A-type lanthana, Ni at the La position (Ni_La), defect charge -2, electron spin 1/2, point symmetry ~C1 by PBEsol on HSE06 geometries => total spin population on the La atoms -0.01 electrons, total spin population on the Ni atoms 0.86 electrons, total spin population on the O atoms 0.15 electrons
m-zirconium dioxide, defect pair of a vacant O site and La at the Zr position (Va_O–La_Zr), defect charge 0, S = 1/2, O position (3 × Zr, d_avg = 2.09 Å), ~C1 point symmetry by DD-PBE0 on HSE06 geometries => total spin population on the La atoms 0.19 electrons, total spin population on the O atoms 0.29 electrons, total spin population on the Zr atoms 0.52 electrons